DFT results

[DFT (r2SCAN)] amorphous InGaZnO4, In atom (bonded to 5 O; 2.90 Å from the defect) at an O vacancy (charge 0; the missing O was bonded to 1 In, 1 Ga and 1 Zn; nearest metals In at 1.8 Å, Zn at 1.9 Å, Ga at 2.3 Å, In at 2.9 Å and In at 3.5 Å) (remark: such values missed their lab check, which had only other elements; a learned potential made the glass): quadrupole coupling C_Q of ¹¹⁵In = 268 MHz, field-gradient asymmetry η = 0.30